Simulation summary

crystal & case & theory & remark & result \\
\hline
gaseous SnCl(OMe) & name: chloro(methoxo)tin & binary-encounter-Bethe (BEB) theory on G0W0 levels//ωB97X-D3(BJ) & not checked against measurements & electron energy at the peak of the ionization cross section 68 eV \\
a single Ta adatom on Al(111) under 3% of biaxial tension & - & r2SCAN+rVV10 & - & distance to the nearest Al atom (at its lowest site) 2.49 Å; height above the clean surface's outermost atom (at its lowest site) 1.31 Å; magnitude of its Hirshfeld spin moment (at its lowest site) 0.00 μB \\